rev-vdW-DF2 predicts that Ga8Te5Se2S (space group Pm, No. 6) has a me* of 0.17 m₀.